Computed values

transition state for diffusion of Cl into the Al-terminated γ-TiAl(110) surface, indices of the four-atom cell, 1.5 Cl atoms/nm², between its most stable site on the surface and that up to 2.15 Å deep / rev-vdW-DF2 (remark: the saddle leads to a state with a displaced host atom) / height of Cl relative to the top atomic plane of the clean surface: -2.20 angstrom / distance between Cl and the closest Ti atom: 2.31 angstrom / distance between Cl and the closest Al atom: 2.40 angstrom / Bader charge of the chlorine atom: -1.30 e